Simulation summary

[r²SCAN+rVV10] MnF2 (110)/ZnF2 (110): work of separation W_sep = 1.43 J/m^2, minimum atom–atom distance between film and substrate = 2.00 Å, potential step due to the interface dipole = -0.0669 eV
[r²SCAN+rVV10 with HSE06 band edges] zinc-blende BN (110) covered by Mo2N (101) (remark: this method failed a lab check: a barrier's change between two metals on one substrate): Schottky barrier Φn = 3.07 eV, Schottky barrier Φp = 2.72 eV
[HSE06+SOC] GaSb0.5625As0.4375–GaSb0.375As0.625 heterointerface (substrate: InP(001)): electron barrier from the first layer into the second layer = -0.136 eV, hole barrier from the first layer into the second layer = 0.0805 eV, theoretical bandgap of the first layer = 0.693 eV, theoretical bandgap of the second layer = 0.637 eV
[r²SCAN+rVV10 with HSE06 band edges] I-42d CuPN2(101) on Fm-3m KBr(100): hole barrier from the film into the substrate = 1.07 eV, electron barrier from the substrate into the film = -1.15 eV